Relaxed structures from a DFT study of these cases:
- an O vacancy with added 2 H near the interface of Al2O3 on GaN(0001)
- an O vacancy near the interface of Al2O3 on GaN(0001)

They can include metastable forms and reference structures, such as a clean host or a free molecule. Learned potentials proposed many of the starting structures, and made any amorphous part.

A periodic cell (Al52Ga75H6N75O78), relaxed in r2SCAN:
286
Lattice="11.4785 0 0 -0.4415 11.47 0 -0.3313 -0.3754 23.6772" pbc="T T T"
N 2.549 3.997 0.047
N 7.89 5.497 0.029
N 0.792 10.071 0.022
N 8.756 2.455 0.127
N 4.758 6.267 0.145
N 6.966 8.553 0.147
N 6.548 0.176 0.224
N 0.345 1.682 0.186
N 10.972 4.775 0.164
N 1.696 7.055 0.244
N 3.911 9.374 0.172
N 10.053 7.83 0.308
N 9.165 10.88 0.283
Ga 5.178 1.487 0.683
Ga 2.158 2.197 0.714
Ga 7.379 3.744 0.694
Ga 10.489 2.994 0.802
Ga 4.325 4.476 0.752
Ga 1.251 5.238 0.816
Ga 9.59 6.001 0.837
Ga 6.568 6.748 0.774
Ga 3.491 7.575 0.817
Ga 0.354 8.346 0.85
Ga 5.675 9.832 0.831
Ga 2.545 10.624 0.75
Ga 10.974 11.332 0.803
Ga 8.308 0.727 0.864
Ga 8.686 9.081 0.903
N 5.192 1.447 2.655
N 2.117 2.205 2.669
N 10.508 2.969 2.736
N 7.4 3.732 2.673
N 4.314 4.491 2.701
N 1.24 5.261 2.745
N 6.536 6.784 2.725
N 3.445 7.563 2.747
N 2.544 10.622 2.7
N 10.96 11.371 2.737
N 8.293 0.69 2.781
N 9.617 6.013 2.768
N 0.361 8.326 2.773
N 8.726 9.088 2.814
N 5.652 9.855 2.758
Ga 3.437 0.937 3.341
Ga 5.645 3.218 3.339
Ga 6.511 0.184 3.372
Ga 0.36 1.692 3.367
Ga 8.729 2.484 3.38
Ga 2.559 3.975 3.37
Ga 10.952 4.747 3.4
Ga 7.843 5.499 3.376
Ga 4.769 6.273 3.363
Ga 1.683 7.043 3.402
Ga 10.064 7.802 3.405
Ga 6.958 8.565 3.412
Ga 3.874 9.356 3.375
Ga 0.8 10.11 3.408
Ga 9.185 10.881 3.406
N 6.519 0.176 5.317
N 3.426 0.931 5.296
N 0.349 1.688 5.318
N 8.738 2.47 5.329
N 5.645 3.224 5.294
N 2.545 3.98 5.323
N 10.945 4.747 5.349
N 7.846 5.513 5.323
N 4.761 6.285 5.315
N 1.668 7.039 5.345
N 10.063 7.803 5.348
N 3.869 9.349 5.323
N 0.786 10.1 5.347
N 9.187 10.873 5.347
N 6.967 8.578 5.352
Ga 5.186 1.446 5.939
Ga 4.317 4.497 5.934
Ga 11.392 -0.088 5.99
Ga 8.293 0.679 5.952
Ga 2.105 2.196 5.968
Ga 10.509 2.958 5.978
Ga 7.405 3.735 5.961
Ga 1.228 5.258 5.991
Ga 9.609 6.021 5.973
Ga 6.528 6.789 5.963
Ga 3.435 7.561 5.958
Ga 0.346 8.315 5.99
Ga 8.744 9.085 5.979
Ga 5.635 9.861 5.957
Ga 2.548 10.625 5.968
N -0.079 -0.099 7.947
N 8.298 0.667 7.901
N 5.17 1.45 7.887
N 2.091 2.195 7.931
N 10.51 2.946 7.941
N 7.405 3.738 7.918
N 4.311 4.508 7.884
N 9.595 6.021 7.926
N 6.531 6.806 7.915
N 3.426 7.568 7.914
N 0.341 8.307 7.947
N 8.756 9.081 7.934
N 5.631 9.871 7.909
N 2.533 10.624 7.92
N 1.212 5.26 7.967
Ga 6.518 0.202 8.509
Ga 8.729 2.446 8.534
Ga 5.627 3.227 8.506
Ga 2.562 3.971 8.53
Ga 4.761 6.293 8.504
Ga 6.973 8.605 8.521
Ga 3.859 9.359 8.531
Ga 3.418 0.929 8.563
Ga 0.343 1.667 8.617
Ga 10.894 4.744 8.563
Ga 7.836 5.525 8.571
Ga 1.673 7.056 8.577
Ga 10.061 7.784 8.591
Ga 0.786 10.081 8.593
Ga 9.188 10.872 8.561
N 6.505 0.253 10.446
N 3.4 0.929 10.529
N 8.719 2.447 10.48
N 5.615 3.237 10.453
N 2.587 3.966 10.499
N 10.853 4.74 10.538
N 4.768 6.308 10.45
N 6.971 8.652 10.475
N 3.85 9.378 10.488
N 9.205 10.87 10.509
N 0.334 1.631 10.634
N 7.8 5.532 10.553
N 1.697 7.036 10.586
N 10.062 7.752 10.561
N 0.797 10.021 10.559
Ga 1.204 5.212 10.953
Ga 5.63 9.954 10.997
Ga 5.163 1.482 11.114
Ga 10.454 2.928 11.109
Ga 7.377 3.713 11.052
Ga 4.353 4.536 11.059
Ga 6.498 6.865 11.09
Ga 3.485 7.596 11.09
Ga 8.761 9.103 11.089
Ga 8.28 0.657 11.155
Ga 2.11 2.208 11.18
Ga 0.333 8.253 11.249
Ga 2.52 10.62 11.175
Ga 9.532 6.014 11.281
Ga -0.528 11.261 11.255
H 8.295 0.557 12.684
O 1.026 5.019 12.78
O 5.353 10.183 12.833
O 7.263 3.355 12.886
O 6.509 7.372 12.904
O 3.979 7.569 12.919
O 8.994 8.948 12.94
O 4.924 1.655 12.985
O 1.856 2.487 13.049
O 4.74 4.667 12.956
O -0.29 10.635 13.047
O 10.347 3.015 13.069
O 2.521 10.908 13.065
O 9.01 6.132 13.18
O 0.22 7.891 13.195
Al 0.472 3.58 13.706
Al 8.098 7.641 13.684
Al 5.301 8.622 13.696
Al 5.586 3.188 13.76
Al 4.119 6.075 13.841
Al 4.168 11.205 13.8
Al 8.689 2.943 13.871
Al 0.868 6.391 13.862
Al 10.507 9.192 14.043
Al 1.074 11.174 14.203
Al 2.737 2.437 14.591
O 2.472 6.153 14.602
O 8.526 1.347 14.685
O -0.245 5.314 14.821
O 0.266 0.881 14.912
Al 9.412 5.77 14.941
O 6.846 8.593 14.903
O 4.227 9.461 14.91
O 5.469 0.472 15.139
O 4.137 3.409 15.077
O 9.642 7.673 15.118
Al 10.017 0.531 15.206
O 2.947 0.797 15.235
O 8.997 4.048 15.18
O 9.357 10.265 15.192
O 6.645 2.997 15.267
O 0.668 9.805 15.316
O 1.245 3.205 15.357
O 4.812 6.538 15.434
Al 6.967 1.198 15.644
O 7.549 5.962 15.72
Al 7.892 9.652 15.974
Al 6.459 7.285 16.186
Al 7.502 4.226 16.303
Al 3.027 6.387 16.262
Al 0.51 1.839 16.473
Al 0.029 4.932 16.547
Al 4.391 0.834 16.557
Al 4.103 9.186 16.593
O 7.21 11.125 16.598
O 10.213 1.457 16.701
Al 4.458 3.796 16.801
O 1.194 6.264 16.837
H 2.889 8.008 16.788
O 9.965 5.887 16.954
Al 9.634 7.684 17.007
Al 0.504 10.142 17.02
O 7.952 8.263 17.085
O 6.09 1.481 17.272
O 6.01 4.451 17.43
O 3.372 5.095 17.444
O 5.343 8.124 17.367
O 1.161 0.468 17.51
O 3.719 2.3 17.463
O 0.065 3.433 17.524
O 10.616 9.094 17.501
O 3.898 10.717 17.451
O 8.619 3.857 17.749
H 1.273 6.478 17.797
Al 9.629 2.45 18.003
Al 7.134 0.431 18.125
O 1.549 9.763 18.483
Al 9.131 5.38 18.655
O 8.521 1.238 18.773
O 9.708 7.252 19.008
Al 5.083 7.705 19.082
Al 5.991 4.69 19.238
Al 1.506 -0.116 19.267
Al 3.53 2.365 19.258
Al 2.994 5.266 19.327
O 1.661 6.595 19.347
Al 10.157 9.23 19.261
Al 4.013 10.633 19.329
O 5.834 10.851 19.257
O 10.705 2.099 19.442
Al 0.329 3.487 19.424
O 2.165 3.583 19.351
O 10.769 4.976 19.387
O 4.697 6.025 19.403
O 3.711 8.784 19.378
O 8.605 10.171 19.365
O 3.238 0.596 19.486
O -0.652 10.927 19.486
Al 1.919 8.411 19.641
Al 9.852 0.475 19.706
O 4.958 3.304 19.734
O 7.631 5.238 19.7
Al -0.225 6.651 19.882
O 6.505 8.142 19.938
Al 7.039 9.762 19.907
O 0.116 8.441 20.106
O 1.597 -0.323 21.169
O 3.082 5.118 21.238
O 6.781 2.066 21.344
O 0.543 3.657 21.302
O 3.92 10.626 21.259
O 9.335 0.635 21.427
O 3.419 2.261 21.408
O 5.862 4.812 21.517
O 2.046 8.599 21.453
Al 5.344 2.967 21.636
O 9.001 3.843 21.574
O 10.747 6.282 21.575
Al 3.139 0.438 21.743
Al 7.656 5.152 21.677
O 8.018 6.945 21.719
O 4.828 7.655 21.71
O 9.98 9.235 21.675
O 7.198 9.802 21.663
Al 0.477 9.555 21.784
Al 8.38 2.13 21.935
Al 2.25 3.644 21.855
Al 6.63 8.088 21.905
Al 10.617 4.497 21.998
Al 4.497 5.906 21.972
Al 3.657 9.003 22.008
Al 9.614 7.517 22.179
Al 8.751 10.48 22.155
H -0.017 1.286 22.841
H 6.268 -0.226 22.881
H 1.361 6.711 22.902
N 5.274 2.874 23.625
N 3.103 0.521 23.65

A periodic cell (Al52Ga75H6N75O78), relaxed in r2SCAN:
286
Lattice="11.4785 0 0 -0.4415 11.47 0 -0.3313 -0.3754 23.6772" pbc="T T T"
N 2.538 4.003 0.041
N 7.87 5.502 0.026
N 0.793 10.094 0.02
N 8.751 2.459 0.101
N 10.963 4.791 0.118
N 6.956 8.559 0.146
N 6.544 0.174 0.221
N 0.34 1.694 0.177
N 4.754 6.27 0.173
N 1.69 7.064 0.25
N 3.905 9.367 0.218
N 10.044 7.848 0.289
N 9.166 10.889 0.26
Ga 5.168 1.487 0.673
Ga 2.155 2.205 0.703
Ga 7.365 3.741 0.678
Ga 4.314 4.467 0.749
Ga 8.307 0.734 0.848
Ga 10.482 3.014 0.776
Ga 1.237 5.241 0.799
Ga 9.584 6.009 0.81
Ga 6.563 6.752 0.785
Ga 3.479 7.567 0.844
Ga 0.346 8.358 0.839
Ga 5.675 9.836 0.848
Ga 2.538 10.632 0.766
Ga 10.97 11.348 0.801
Ga 8.681 9.092 0.892
N 5.185 1.446 2.65
N 2.111 2.207 2.663
N 10.501 2.976 2.717
N 7.393 3.733 2.662
N 4.308 4.49 2.701
N 1.23 5.264 2.735
N 9.611 6.019 2.749
N 6.531 6.789 2.732
N 2.537 10.625 2.711
N 10.952 11.377 2.733
N 8.289 0.694 2.768
N 3.437 7.562 2.766
N 0.353 8.333 2.765
N 8.719 9.095 2.805
N 5.649 9.857 2.77
Ga 3.431 0.942 3.343
Ga 5.64 3.218 3.334
Ga 6.508 0.19 3.371
Ga 0.352 1.701 3.36
Ga 8.725 2.488 3.369
Ga 2.55 3.978 3.364
Ga 10.943 4.752 3.389
Ga 7.84 5.499 3.368
Ga 4.764 6.27 3.368
Ga 1.67 7.043 3.401
Ga 10.057 7.806 3.397
Ga 6.956 8.568 3.417
Ga 3.867 9.358 3.383
Ga 0.79 10.114 3.408
Ga 9.178 10.886 3.401
N 6.515 0.179 5.317
N 3.42 0.933 5.298
N 0.343 1.69 5.314
N 8.733 2.471 5.322
N 5.64 3.224 5.292
N 2.539 3.982 5.321
N 10.938 4.748 5.34
N 7.842 5.512 5.317
N 4.756 6.284 5.319
N 1.659 7.04 5.346
N 10.056 7.805 5.344
N 3.862 9.351 5.329
N 0.777 10.101 5.348
N 9.18 10.876 5.343
N 6.962 8.58 5.355
Ga 5.181 1.448 5.94
Ga 4.312 4.495 5.935
Ga 11.384 -0.086 5.99
Ga 8.289 0.682 5.954
Ga 2.099 2.198 5.969
Ga 10.502 2.96 5.974
Ga 7.4 3.734 5.959
Ga 1.22 5.257 5.988
Ga 9.603 6.02 5.969
Ga 6.524 6.789 5.962
Ga 3.427 7.56 5.957
Ga 0.338 8.316 5.992
Ga 8.739 9.089 5.979
Ga 5.63 9.865 5.959
Ga 2.539 10.626 5.969
N -0.087 -0.1 7.948
N 8.295 0.669 7.905
N 5.167 1.451 7.889
N 2.088 2.193 7.935
N 10.505 2.947 7.938
N 7.4 3.735 7.919
N 4.308 4.505 7.887
N 9.59 6.017 7.924
N 6.528 6.806 7.914
N 3.418 7.564 7.914
N 8.749 9.087 7.934
N 5.623 9.875 7.912
N 2.521 10.62 7.921
N 1.207 5.256 7.965
N 0.335 8.305 7.952
Ga 6.515 0.206 8.514
Ga 8.728 2.447 8.54
Ga 5.625 3.224 8.515
Ga 2.559 3.972 8.533
Ga 4.756 6.292 8.501
Ga 6.965 8.606 8.519
Ga 3.85 9.357 8.529
Ga 3.417 0.922 8.561
Ga 0.336 1.666 8.614
Ga 10.891 4.742 8.566
Ga 7.83 5.521 8.571
Ga 1.667 7.048 8.578
Ga 10.049 7.783 8.584
Ga 0.776 10.081 8.603
Ga 9.183 10.876 8.573
N 4.765 6.309 10.446
N 6.503 0.262 10.453
N 3.404 0.909 10.526
N 8.726 2.446 10.489
N 5.616 3.233 10.467
N 2.589 3.963 10.508
N 10.852 4.736 10.547
N 10.042 7.75 10.549
N 6.961 8.656 10.472
N 3.84 9.374 10.483
N 9.201 10.877 10.53
N 0.33 1.627 10.627
N 7.793 5.526 10.554
N 1.69 7.019 10.593
N 0.781 10.017 10.577
Ga 1.2 5.196 10.98
Ga 5.618 9.961 10.989
Ga 5.154 1.479 11.13
Ga 2.115 2.188 11.145
Ga 10.459 2.924 11.124
Ga 7.383 3.706 11.067
Ga 4.358 4.54 11.065
Ga 6.494 6.866 11.086
Ga 3.48 7.593 11.087
Ga 8.749 9.105 11.087
Ga 8.274 0.663 11.176
Ga 0.316 8.236 11.228
Ga 2.512 10.605 11.192
Ga 9.527 6.012 11.272
Ga -0.53 11.268 11.283
H 8.277 0.598 12.712
O 0.999 4.971 12.818
O 5.339 10.21 12.817
O 7.298 3.319 12.901
O 6.519 7.381 12.899
O 3.985 7.58 12.914
O 8.982 8.961 12.945
O 4.878 1.684 13.009
O 1.891 2.4 13.008
O 4.787 4.706 12.952
O 10.397 2.965 13.108
O 0.156 7.851 13.144
O -0.301 10.694 13.107
O 2.51 10.865 13.079
O 9.021 6.128 13.167
Al 0.554 3.477 13.7
Al 8.104 7.634 13.688
Al 5.309 8.642 13.659
Al 5.614 3.201 13.764
Al 4.109 6.088 13.848
Al 4.145 11.221 13.844
Al 8.732 2.909 13.908
Al 0.838 6.381 13.855
Al 10.497 9.204 14.015
Al 1.103 11.073 14.287
Al 2.829 2.356 14.523
O 2.453 6.194 14.588
O 8.653 1.337 14.78
O -0.233 5.433 14.938
Al 9.418 5.757 14.918
O 6.823 8.612 14.896
O 4.239 9.498 14.877
O 4.155 3.446 15.02
O 5.578 0.445 15.131
O 9.532 7.663 15.128
O 0.46 0.74 15.216
O 3.118 0.721 15.201
O 8.969 4.074 15.177
O 0.701 9.524 15.194
O 9.406 10.271 15.229
O 6.674 2.968 15.272
O 1.364 3.133 15.286
Al 10.172 0.534 15.368
O 4.77 6.612 15.44
Al 7.05 1.19 15.653
O 7.511 5.984 15.727
Al 7.907 9.656 15.926
Al 2.921 6.569 16.247
Al 6.413 7.295 16.173
Al 7.462 4.25 16.294
Al 4.495 0.886 16.54
Al 0.644 2.079 16.621
Al 4.239 9.261 16.551
O 7.248 11.102 16.605
O 10.338 1.656 16.748
Al 4.348 3.935 16.731
Al 0.087 5.36 16.689
O 1.087 6.941 16.741
H 2.928 8.235 16.709
Al 0.726 8.758 16.739
O 9.892 5.937 17.047
Al 9.458 7.648 17.023
O 7.856 8.314 17.112
O 6.134 1.442 17.289
O 3.799 2.37 17.369
O 5.923 4.5 17.389
O 3.19 5.209 17.358
O 5.324 8.138 17.387
O 10.621 8.896 17.444
O 0.251 3.791 17.491
O 3.872 10.728 17.474
O 8.541 3.902 17.761
H 2.416 10.136 17.797
Al 9.515 2.496 18.019
Al 7.159 0.375 18.123
O 1.435 1.373 18.062
O 1.565 9.759 18.178
O 8.517 1.214 18.745
Al 9.084 5.395 18.732
Al 3.431 2.344 19.114
O 9.649 7.289 19.119
Al 5.05 7.699 19.094
Al 1.487 0.046 19.187
Al 5.924 4.66 19.216
Al 10.198 9.262 19.169
Al 0.358 3.525 19.347
Al 2.936 5.31 19.342
O 8.652 10.169 19.323
O 5.895 10.787 19.261
O -0.628 10.982 19.272
O 10.606 2.237 19.413
O 2.201 3.656 19.38
O 4.639 6.02 19.352
O 1.642 6.593 19.434
O 3.676 8.822 19.381
O 3.367 0.547 19.529
O 10.709 4.998 19.468
Al 4.122 10.655 19.461
Al 9.896 0.525 19.657
O 4.9 3.268 19.707
O 7.555 5.238 19.708
Al 1.956 8.344 19.721
Al -0.224 6.684 19.872
O 6.484 8.104 19.938
Al 7.118 9.683 19.874
O 0.182 8.533 19.99
O 1.593 -0.309 21.08
O 6.769 2.071 21.323
O 0.545 3.65 21.273
O 3.069 5.147 21.274
O 3.962 10.605 21.333
O 9.367 0.647 21.382
O 3.396 2.256 21.445
O 5.821 4.801 21.512
O 2.04 8.618 21.496
Al 5.298 2.947 21.591
O 8.979 3.869 21.562
O 10.804 6.347 21.587
O 10.04 9.262 21.648
O 7.259 9.765 21.629
Al 3.143 0.449 21.721
Al 7.617 5.149 21.678
O 8.019 6.939 21.721
O 4.811 7.649 21.709
Al 2.244 3.649 21.834
Al 0.481 9.599 21.784
Al 8.376 2.144 21.906
Al 10.622 4.525 21.929
Al 6.629 8.078 21.912
Al 4.48 5.897 22.009
Al 3.657 8.992 22.074
Al 8.785 10.495 22.129
Al 9.619 7.537 22.155
H -0.022 1.303 22.833
H 6.255 -0.234 22.878
H 1.361 6.716 22.907
N 3.09 0.512 23.64
N 5.264 2.868 23.613

A periodic cell (Al52Ga75H6N75O78, charge +2), relaxed in r2SCAN:
286
Lattice="11.4785 0 0 -0.4415 11.47 0 -0.3313 -0.3754 23.6772" pbc="T T T"
N 8.76 2.467 0.147
N 2.542 4.003 0.071
N 7.894 5.508 0.054
N 4.758 6.271 0.143
N 0.791 10.089 0.055
N 6.549 0.186 0.243
N 0.347 1.691 0.208
N 10.972 4.785 0.173
N 6.971 8.567 0.16
N 3.91 9.387 0.184
N 1.694 7.065 0.258
N 10.057 7.839 0.323
N 9.163 10.893 0.293
Ga 5.182 1.495 0.7
Ga 2.162 2.203 0.724
Ga 7.381 3.754 0.704
Ga 10.491 3.005 0.811
Ga 4.326 4.487 0.754
Ga 1.25 5.248 0.823
Ga 9.591 6.012 0.844
Ga 6.564 6.758 0.769
Ga 3.498 7.583 0.808
Ga 5.675 9.839 0.833
Ga 2.55 10.634 0.757
Ga 10.968 11.342 0.817
Ga 8.309 0.736 0.872
Ga 0.355 8.357 0.86
Ga 8.687 9.092 0.906
N 5.19 1.449 2.675
N 2.114 2.206 2.683
N 10.508 2.974 2.748
N 7.401 3.734 2.687
N 4.31 4.494 2.71
N 6.533 6.787 2.729
N 3.442 7.566 2.747
N 2.54 10.627 2.712
N 8.293 0.694 2.792
N 1.236 5.265 2.756
N 9.618 6.017 2.78
N 0.359 8.331 2.785
N 8.725 9.092 2.822
N 5.65 9.858 2.767
N 10.955 11.375 2.752
Ga 3.434 0.939 3.345
Ga 5.643 3.223 3.339
Ga 6.511 0.186 3.373
Ga 0.356 1.695 3.373
Ga 8.729 2.487 3.384
Ga 2.555 3.978 3.37
Ga 10.949 4.751 3.405
Ga 7.84 5.504 3.373
Ga 4.765 6.277 3.356
Ga 1.681 7.046 3.4
Ga 10.061 7.807 3.407
Ga 6.955 8.567 3.408
Ga 3.87 9.358 3.369
Ga 0.797 10.114 3.411
Ga 9.181 10.883 3.41
N 6.514 0.176 5.32
N 3.416 0.931 5.301
N 0.339 1.685 5.326
N 8.734 2.468 5.336
N 5.639 3.224 5.295
N 2.534 3.978 5.326
N 7.841 5.511 5.322
N 4.75 6.284 5.31
N 1.658 7.037 5.347
N 3.858 9.35 5.32
N 10.937 4.744 5.356
N 10.056 7.803 5.354
N 6.96 8.577 5.351
N 0.777 10.1 5.352
N 9.18 10.871 5.354
Ga 5.179 1.445 5.932
Ga 4.309 4.494 5.923
Ga 6.519 6.785 5.949
Ga 3.426 7.561 5.946
Ga 5.626 9.86 5.944
Ga 11.384 -0.092 5.993
Ga 8.288 0.676 5.954
Ga 2.095 2.193 5.968
Ga 10.503 2.955 5.983
Ga 7.4 3.733 5.956
Ga 1.218 5.257 5.988
Ga 9.601 6.019 5.969
Ga 0.338 8.315 5.987
Ga 8.736 9.083 5.979
Ga 2.538 10.623 5.965
N 8.294 0.657 7.904
N 5.162 1.442 7.877
N 2.075 2.186 7.93
N 10.505 2.936 7.949
N 7.4 3.728 7.911
N 4.297 4.497 7.871
N 9.585 6.013 7.923
N 6.516 6.791 7.899
N 3.411 7.562 7.9
N 0.33 8.303 7.946
N 8.743 9.074 7.938
N 5.617 9.865 7.893
N 2.517 10.619 7.917
N -0.091 -0.109 7.952
N 1.198 5.254 7.963
Ga 6.509 0.193 8.497
Ga 8.721 2.437 8.536
Ga 5.619 3.219 8.489
Ga 2.549 3.964 8.518
Ga 4.743 6.283 8.481
Ga 6.949 8.591 8.495
Ga 3.847 9.354 8.514
Ga 3.41 0.925 8.552
Ga 0.332 1.651 8.624
Ga 10.881 4.736 8.564
Ga 7.823 5.516 8.559
Ga 1.661 7.05 8.562
Ga 10.051 7.775 8.582
Ga 0.774 10.075 8.596
Ga 9.181 10.864 8.572
N 6.495 0.239 10.429
N 5.606 3.229 10.43
N 4.731 6.291 10.418
N 6.93 8.624 10.44
N 3.39 0.927 10.51
N 8.714 2.433 10.48
N 2.563 3.957 10.481
N 10.839 4.729 10.54
N 7.78 5.525 10.536
N 3.832 9.371 10.464
N 9.2 10.849 10.535
N 0.32 1.603 10.648
N 1.674 7.027 10.563
N 10.048 7.742 10.554
N 0.784 10.011 10.57
Ga 7.367 3.702 11.041
Ga 4.334 4.518 11.031
Ga 1.19 5.206 10.953
Ga 8.706 9.07 11.039
Ga 5.614 9.939 10.984
Ga 5.159 1.475 11.089
Ga 10.447 2.913 11.12
Ga 6.455 6.842 11.06
Ga 3.463 7.59 11.062
Ga 8.261 0.646 11.163
Ga 2.101 2.199 11.174
Ga 0.323 8.237 11.236
Ga 2.518 10.618 11.159
Ga 9.508 6.005 11.273
Ga -0.53 11.227 11.296
H 8.26 0.543 12.689
O 1.031 5.042 12.781
O 5.35 10.169 12.805
O 7.272 3.358 12.87
O 4.701 4.644 12.91
O 6.387 7.303 12.876
O 3.885 7.564 12.889
O 8.819 8.859 12.887
O 4.927 1.659 12.956
O 1.851 2.501 13.023
O 2.524 10.933 13.026
O 10.364 3.011 13.068
O 8.988 6.111 13.159
O 0.174 7.877 13.187
O -0.25 10.515 13.152
Al 5.595 3.193 13.747
Al 0.473 3.608 13.717
Al 7.941 7.532 13.681
Al 5.21 8.619 13.701
Al 4.634 -0.213 13.765
Al 4.076 6.056 13.794
Al 8.696 2.95 13.879
Al 0.866 6.397 13.885
Al 10.28 9.088 13.894
Al 1.193 11.127 14.28
Al 2.76 2.452 14.553
O 2.458 6.174 14.627
O 8.588 1.343 14.666
O -0.225 5.295 14.839
O 4.112 9.536 14.804
Al 9.423 5.782 14.933
O 6.777 8.571 14.875
O 5.542 0.482 15.101
O 0.339 0.652 15.106
O 4.154 3.437 15.057
O 9.694 7.673 15.078
O 9.339 10.212 15.129
O 3.053 0.828 15.162
O 6.684 3.002 15.237
O 9.011 4.064 15.174
Al 10.03 0.481 15.268
O 1.24 3.113 15.32
O 4.803 6.518 15.341
Al 7.025 1.206 15.623
O 7.547 6 15.616
O 1.465 9.927 15.702
Al 7.833 9.643 15.923
Al 6.387 7.258 16.185
Al 3.188 9.556 16.232
Al 7.507 4.26 16.273
Al 3.117 6.455 16.269
Al 4.47 0.899 16.53
Al 0.528 1.873 16.526
Al 0.018 5.016 16.599
O 7.292 11.164 16.569
O 10.224 1.51 16.7
Al 4.45 3.855 16.786
O 1.203 6.328 16.848
H 2.915 8.034 16.833
O 9.942 5.94 16.938
Al 9.665 7.755 16.971
O 7.992 8.305 17.043
O 6.126 1.484 17.248
Al 0.561 10.301 17.172
O 3.753 2.34 17.441
O 6.019 4.481 17.403
O 5.351 7.807 17.429
O 3.777 10.788 17.382
O 0.112 3.491 17.52
O 3.386 5.145 17.46
O 10.68 9.181 17.456
O 1.195 0.597 17.65
O 8.619 3.901 17.736
H 1.296 6.542 17.804
Al 9.594 2.475 18.012
Al 7.148 0.412 18.103
Al 9.12 5.428 18.649
O 1.595 9.857 18.608
O 8.511 1.248 18.776
O 9.733 7.317 18.98
Al 5.081 7.673 19.087
Al 3.559 2.392 19.23
Al 5.99 4.705 19.222
Al 10.163 9.258 19.242
O 5.809 10.823 19.192
Al 3.975 10.604 19.255
Al 1.517 -0.033 19.39
O 10.688 2.142 19.435
Al 0.33 3.522 19.417
O 2.18 3.593 19.366
O 10.764 5.019 19.372
Al 2.985 5.289 19.36
O 1.656 6.619 19.381
O 3.712 8.77 19.435
O 8.604 10.187 19.381
O 3.261 0.644 19.549
O 4.683 5.997 19.53
O -0.647 10.957 19.502
Al 9.847 0.502 19.716
O 4.99 3.301 19.739
O 7.628 5.26 19.706
Al 1.931 8.431 19.695
Al -0.22 6.687 19.886
Al 7.021 9.761 19.899
O 6.485 8.146 19.989
O 0.114 8.477 20.115
O 1.583 -0.255 21.242
O 0.539 3.671 21.304
O 3.047 5.135 21.28
O 3.922 10.639 21.267
O 9.35 0.659 21.442
O 6.774 2.048 21.388
O 3.448 2.298 21.469
O 2.025 8.633 21.501
O 8.995 3.856 21.59
O 5.871 4.795 21.568
O 10.743 6.3 21.577
Al 5.344 2.971 21.651
Al 7.652 5.165 21.685
O 8.02 6.956 21.742
O 9.991 9.257 21.714
O 7.194 9.83 21.665
Al 3.18 0.466 21.752
O 4.825 7.668 21.762
Al 0.467 9.589 21.813
Al 2.247 3.654 21.874
Al 4.501 5.913 21.944
Al 6.625 8.108 21.904
Al 8.378 2.141 21.951
Al 10.615 4.513 22.001
Al 3.661 9.022 22.005
Al 9.615 7.534 22.191
Al 8.746 10.497 22.157
H 6.268 -0.213 22.9
H -0.016 1.29 22.864
H 1.357 6.72 22.916
N 3.112 0.534 23.675
N 5.281 2.879 23.662
